DFT results

r²SCAN predicts that tetragonal GaScCa₂O (P4/mmm, tetragonal) has an average Ca Bader charge of 1.30 e, an average Sc Bader charge of 1.37 e, an average Ga Bader charge of -2.43 e and an average O Bader charge of -1.55 e. r²SCAN predicts that orthorhombic Ga₅AgMg₆ (Cmmm, orthorhombic) has an average Mg Bader charge of 1.53 e, an average Ag Bader charge of -1.63 e and an average Ga Bader charge of -1.51 e. r²SCAN predicts that huntite-type neodymium gallium borate has an average Nd Bader charge of 2.30 e, an average Ga Bader charge of 2.09 e, an average B Bader charge of 2.43 e and an average O Bader charge of -1.52 e. r²SCAN gives V4Ga2C (Fd-3m) an average V Bader charge of 0.91 e, an average Ga Bader charge of -0.90 e and an average C Bader charge of -1.83 e. r²SCAN gives ScMg4Cu5 (P4/mmm) an average Sc Bader charge of 1.50 e, an average Mg Bader charge of 1.55 e and an average Cu Bader charge of -1.54 e. r²SCAN gives hexagonal GaHf₄C₂Se (P-6m2, hexagonal) an average Hf Bader charge of 1.74 e, an average Ga Bader charge of -1.09 e, an average C Bader charge of -2.29 e and an average Se Bader charge of -1.31 e. r²SCAN predicts that yttrium ruthenate pyrochlore has an average Y Bader charge of 2.27 e, an average Ru Bader charge of 1.90 e and an average O Bader charge of -1.19 e. r²SCAN predicts that Zr2CdIn (Cmmm) has an average Zr Bader charge of 0.90 e, an average Cd Bader charge of -0.85 e and an average In Bader charge of -0.95 e. r²SCAN gives orthorhombic Sn₂In₃Ag (Cmmm, orthorhombic) an average Ag Bader charge of -0.29 e, an average In Bader charge of 0.13 e and an average Sn Bader charge of -0.05 e. r²SCAN gives KNaAmF6 (P-1) an average K Bader charge of 0.90 e, an average Na Bader charge of 0.91 e, an average Am Bader charge of 2.72 e and an average F Bader charge of -0.76 e. r2SCAN+rVV10 gives K2Bi8Se13 (C2/m) an average K Bader charge of 0.82 e, an average Bi Bader charge of 1.14 e and an average Se Bader charge of -0.83 e. r2SCAN+U gives Ra2GdNpO6 (Fm-3m) an average Ra Bader charge of 1.62 e, an average Gd Bader charge of 2.12 e, an average Np Bader charge of 2.64 e and an average O Bader charge of -1.33 e.